Calculated properties

Q: What does hybrid DFT (HSE06) give for hole transport in TlErS2 (space group R-3m, no. 166)?
A: The Seebeck coefficient at 300 K (doping 1e+18 per cm³) is 369 μV/K, the Seebeck coefficient at 300 K (doping 1e+19 per cm³) is 182 μV/K and the Seebeck coefficient at 300 K (doping 1e+20 per cm³) is 55 μV/K.

Q: What does r2SCAN with spin–orbit coupling give for free carriers (electrons) in Sr2Ca2P2O (space group I4/mmm, no. 139)?
A: The Seebeck coefficient at 300 K (doping 1e+18 per cm³) is -362 μV/K, the Seebeck coefficient at 300 K (doping 1e+19 per cm³) is -177 μV/K and the Seebeck coefficient at 300 K (doping 1e+20 per cm³) is -53 μV/K.

Q: What does r2SCAN with spin–orbit coupling give for holes in Ti9SnO20 (space group C2/m)?
A: The Seebeck coefficient at 300 K (doping 1e+18 per cm³) is 581 μV/K, the Seebeck coefficient at 300 K (doping 1e+19 per cm³) is 383 μV/K, the Seebeck coefficient at 300 K (doping 1e+20 per cm³) is 193 μV/K and the Seebeck coefficient at 300 K (doping 1e+21 per cm³) is 54 μV/K.

Task: estimate the r2SCAN with spin–orbit coupling result for free carriers (electrons) in BaZn2Si2O7 (space group Cmcm, no. 63).
Answer: Seebeck coefficient at 300 K (doping 1e+18 per cm³) -383 μV/K, Seebeck coefficient at 300 K (doping 1e+19 per cm³) -194 μV/K and Seebeck coefficient at 300 K (doping 1e+20 per cm³) -59 μV/K